DFT-HSE06 gives a neutral vacant In site (Va_In) (4-fold site) in cubic In7 Ni3 (Im-3m) (40-site supercell) a density of states within about 0.4 eV of the Fermi energy of 0.277 states/eV per atom.
DFT-PBEsol predicts that a (10-10) thin film of Cu1 In1 (around 11 angstroms thick, outermost indium swapped out for tin) has a density of states within about 0.2 eV of the Fermi energy of 0.358 states/eV per atom.